Computed values

[band alignment (HSE06, as a correction to r2SCAN+rVV10)] tetragonal LiTl2InCl6 in I4/m, #87, (112)-oriented surface, against: GaAs: conduction-band discontinuity ΔE_C with respect to GaAs (HSE06 hybrid functional) = 0.00 eV, HSE06 hole injection barrier from GaAs = 2.75 eV, minimum band offset relative to GaAs (HSE06) = 0.00 eV
[r2SCAN] hexagonal Sc2Ni in P-62m, #189: magnetic moment = 0.0 Bohr magnetons per atom
[r2SCAN] tetragonal Sr2MnIrGe2 in P-4m2, #115: density = 6.27 g/cm^3, energy relative to competing phases = 68 meV/atom, cohesive energy E_c = 4.19 eV atom⁻¹, DOS(E_F) = 0.30 per eV per atom
[VASP (PBE+U)] Al10Ga26N36 doped with zinc: hole capture barrier = 0.0653 eV, E_em = 2.79 eV
[r2SCAN+rVV10] orthorhombic LiZn2AlTe4 in Pnma, #62: average volume per atom = 29 Å³/atom
[r2SCAN+rVV10] monoclinic Pd2Pt7Sb2Te6 in Cm, #8: density = 11.39 g/cm^3, energy relative to competing phases = 52 meV/atom, cohesive energy E_c = 4.60 eV atom⁻¹, DOS(E_F) = 0.41 per eV per atom
[PBEsol] tetragonal Mg2MnNi2 in I4/mmm, #139 (remark: the magnetic order is undecided): max. atomic moment = 3.13 μB, saturation magnetization = 0.00 T, unsigned degree of spin polarisation at E_F = 0.0 %, E(lowest non-FM order) − E(FM) = -1 meV per magnetic atom
[r2SCAN] rhombohedral Ba2AcNbO6 in R-3, #148: average volume per atom = 17 Å³/atom
[r2SCAN] GaN: GaN with 2 C added and 1 N removed, structure 0486e9: ΔE vs. initial structure = -0.45 eV
[HSE06] trigonal LiEr2NS2 in P-3m1, #164 (remark: 4f levels left out): theoretical min. direct gap = 2.75 eV
[r2SCAN+rVV10] trigonal Cd2SF2 in P-3m1, #164: theoretical E_g = 1.5 eV
[r2SCAN+rVV10] tetragonal BaPdGe3 in I4mm, #107: density = 7.14 g/cm^3, energy relative to competing phases = -52 meV/atom, cohesive energy E_c = 4.38 eV atom⁻¹, DOS(E_F) = 0.34 per eV per atom
[r2SCAN] orthorhombic Na3AgO2 in Ibam, #72: magnetic moment = 0.0 Bohr magnetons per atom
[r2SCAN+rVV10] monoclinic Sr4Ca2Se3Cl6 in C2/m, #12: magnetic moment = 0.0 Bohr magnetons per atom
[r2SCAN+rVV10] BaLu2Te4 in Pnma: formation energy per atom = -1.8 eV atom⁻¹
[r2SCAN+rVV10] orthorhombic LiRu2Al3 in Cmmm, #65, (010)-oriented surface: workfunction = 3.1 eV